Simulation summary

At the hybrid DFT (HSE06) level, interstitial H atom in the vicinity of the a-Al2O3/a-Si3N4 interface (z = 2.3 Å into a-Si3N4 (z = 0 at interface 2), nearest bonded atoms 1 N at q = +1, 1 Al and 1 Si at q = -1) (remark: one site in one model; a metastable level; the H stays a proton, with its electrons on the stack's own atoms; its depth differs with its charge; this method missed its lab check) shows an ε(0/-1) − E_VBM, a-Si3N4 of 0.20 eV, a thermodynamic transition level (0/-1), energy below the conduction band minimum of amorphous Si3N4 of 4.24 eV, an ε(0/-1) − E_VBM, a-Al2O3 of 2.33 eV and a thermodynamic transition level (0/-1), energy below the conduction band minimum of amorphous Al2O3 of 3.10 eV.